First-principles data

Task: estimate the rev-vdW-DF2 result for Al(N(CH3)2)3I adsorbed on Al/Cu-terminated θ-CuAl2(101).
Answer: net Bader charge of the adsorbate -1.12 e, ΔΦ upon adsorption (1 adsorbate per 1.88 nm²) -0.20 eV and harmonic ν_max of the adsorbate 3022 cm⁻¹

Q: What does r2SCAN+rVV10 give for GaEt3 adsorbed on W(110), with half a layer of O in threefold hollows (2×1) (0.88 intact molecules per nm²)?
A: The net Bader charge of the adsorbate is 0.00 e and the work function change upon adsorption is -0.29 eV.

Q: What does rev-vdW-DF2 give for SiH2I adsorbed on Ni-terminated δ-Ni2Si(100) (axes b < a < c) precovered with 13.4 Si per nm² (1.05 nm² cell) (remark: the surface itself rearranges)?
A: The net Bader charge of the adsorbate is -0.05 e, the adsorption-induced work function change is -0.18 eV and the harmonic ν_max of the adsorbate is 2154 cm⁻¹.

Q: What does rev-vdW-DF2 give for SiH3SiH2 on NiSi(111), Ni/Si-terminated, precovered with EtCp at 1.9 nm⁻² (1.54 nm² surface supercell)?
A: The net Bader charge of the adsorbate is -0.11 e, the adsorption-induced work function change is 0.19 eV and the harmonic ν_max of the adsorbate is 2150 cm⁻¹.

Q: What does r2SCAN+rVV10 give for Pt(MeCp)Me3 on bare Pd(111) (0.95 intact molecules per nm²)?
A: The net Bader charge of the adsorbate is 0.16 e and the work function change upon adsorption is -1.32 eV.

Task: estimate the rev-vdW-DF2 result for SiH3 on the Si-terminated IrSi(011) surface (axes b < a < c) with a precoverage of 5.1 F per nm² (1.57 nm² surface supercell).
Answer: net Bader charge of the adsorbate 0.71 e, adsorption-induced work function change -0.22 eV and harmonic ν_max of the adsorbate 2194 cm⁻¹

Task: estimate the r2SCAN+rVV10 result for NH2 on copper (100) covered by half a monolayer of Cl in fourfold hollow sites (c(2×2) overlayer) (0.99 intact molecules per nm²) (remark: a bond of the surface opens).
Answer: net Bader charge of the adsorbate -0.40 e, work function change upon adsorption 0.09 eV and absolute net spin population of the adsorbate from Hirshfeld analysis 0.00 Bohr magnetons

Task: estimate the r2SCAN+rVV10 result for Zr(NEtMe)4 adsorbed on bare C54-TiSi2(001) (coverage 0.64 per nm², intact) (remark: the thin slab distorts; the surface is metastable, as it has a lower form).
Answer: net Bader charge of the adsorbate -0.30 e and work function change upon adsorption -0.85 eV

Task: estimate the rev-vdW-DF2 result for NiO(iPr-dad) adsorbed on Ni(111) (iPr-dad: 1,4-diisopropyl-1,4-diazabutadiene).
Answer: net Bader charge of the adsorbate -0.73 e, ΔΦ upon adsorption (1 adsorbate per 1.32 nm²) -1.17 eV and harmonic ν_max of the adsorbate 3050 cm⁻¹

Task: estimate the rev-vdW-DF2 result for SiHI2 on CoSi(100) with mixed Co/Si termination and an iPr-dad precoverage of 0.6 per nm² (1.56 nm² cell, iPr-dad: 1,4-diisopropyl-1,4-diazabutadiene) (remark: an adsorbed state may be short-lived).
Answer: net Bader charge of the adsorbate -0.16 e, adsorption-induced work function change 0.20 eV and harmonic ν_max of the adsorbate 2007 cm⁻¹

Task: estimate the r2SCAN+rVV10 result for MoCl5 adsorbate on a clean AlN(10-10) substrate (1.08 intact molecules per nm²) (remark: partly dissociated, with a bond stretched by over 18%; at best metastable, as a reacted form is lower in r2SCAN+rVV10).
Answer: net Bader charge of the adsorbate -1.50 e, vacuum energy level shift on adsorption 1.20 eV and absolute net spin population of the adsorbate from Hirshfeld analysis 1.76 Bohr magnetons

Task: estimate the rev-vdW-DF2 result for CH adsorbed on the Si-terminated Mo3Si(110) surface pre-covered by 11.1 C nm⁻² (1.35 nm² surface supercell) (remark: the surface itself rearranges; the layer rearranges into a lower form than its reference; an adsorbed state may be short-lived; may include a further rebuilding of the surface).
Answer: net Bader charge of the adsorbate -1.33 e, adsorption-induced work function change -0.08 eV and harmonic ν_max of the adsorbate 3058 cm⁻¹

Q: What does rev-vdW-DF2 give for N2O adsorbed on the Ru(0001) surface precovered with 4.9 × 10^14 C2H5/cm² (1.02 nm² surface supercell) (remark: the layer has a lower arrangement that the search missed; the search may have missed a lower arrangement of the layer)?
A: The net Bader charge of the adsorbate is -1.28 e, the adsorption-induced work function change is 0.30 eV and the harmonic ν_max of the adsorbate is 857 cm⁻¹.

Q: What does rev-vdW-DF2 give for AlCl3 adsorbed on Al/Ir-terminated IrAl(110) precovered with 2.9 PF3 per nm² (1.02 nm² cell)?
A: The net Bader charge of the adsorbate is -0.17 e, the adsorption-induced work function change is 0.43 eV and the harmonic ν_max of the adsorbate is 510 cm⁻¹.

Q: What does r2SCAN+rVV10 give for hydroxylated α-Al2O3(0001) with 5.1 terminal OH and 5.1 bridging OH per nm², with NH2 adsorbed (0.73 intact molecules per nm²) (remark: at best metastable, as a reacted form is lower in r2SCAN+rVV10; a bond of the surface opens)?
A: The net Bader charge of the adsorbate is -0.04 e, the vacuum energy level shift on adsorption is -0.89 eV and the absolute net spin population of the adsorbate from Hirshfeld analysis is 0.88 Bohr magnetons.

Q: What does rev-vdW-DF2 give for H2 adsorbed on a MnP-type RhSi(011) slab (axes b < a < c), Si-terminated and precovered with 18.9 F per nm² (1.58 nm² surface supercell) (remark: the surface itself rearranges; the layer rearranges into a lower form than its reference; an adsorbed state may be short-lived; the layer has a lower arrangement that the search missed; may include a further rebuilding of the surface)?
A: The net Bader charge of the adsorbate is 0.01 e, the adsorption-induced work function change is -0.01 eV and the harmonic ν_max of the adsorbate is 4286 cm⁻¹.